Simulation summary

| Formula | Space group | System | Functional | Remark | Smallest-magnitude principal value of the ²⁹Si hyperfine tensor [MHz] | ²⁹Si principal hyperfine coupling constant (intermediate in magnitude) [MHz] | ²⁹Si principal hyperfine coupling constant of largest magnitude [MHz] |
|---|---|---|---|---|---|---|---|
| 4H-SiC | P63mc | Al on Si's site next to Al on Si's site, 4H polytype, charge 0, spin 1, on the quasi-cubic site of Si and the quasi-cubic site of Si, about Cs symmetry, nucleus: Si with 4 C at 1.86 to 1.89 Å, 3.57 Å from the atom with the most spin, mean of 2 alike | HSE06 | the ground state is unsure; probably depends on the cell's size; the isotropic part lacks core polarization | 7.83 | 8.78 | 8.93 |
| c-elemental silicon | - | S_Si-Pt_Si, charge +1, spin 1/2, about C1 symmetry, nucleus: Si with 3 Si at 2.34 to 2.37 Å and 1 Pt at 2.35 Å, 2.35 Å from the atom with the most spin | HSE06 | rough, as it's sensitive to the k-mesh; the isotropic part lacks core polarization | -93.8 | -95.4 | -161 |